According to DFT-r2SCAN, interstitial O in GaAl3P4 in P-43m (an ordered alloy) has a distance from the O atom to its nearest neighbour, Al (charge -2) of 1.84 Å.